Crystal	Space group	Method	Remark	Enthalpy of mixing ΔH_mix from the Immm end members Ag5Cl3I2 and Ag5Cl3Br2 [meV/atom]
Ag5Cl3IBr	Imm2	PET-OMAD-S (machine-learned potential)	doubtful: the cell and its end members may not have kept one structure	0.458